First-principles data

According to HSE, the (0 1 0) face of monoclinic FeSeS (P2_1/c) (8.3 Å film) (remark: doubtful: the k-points may have missed a band edge, or a crossing of bands) has an ionisation energy of 5.58 eV.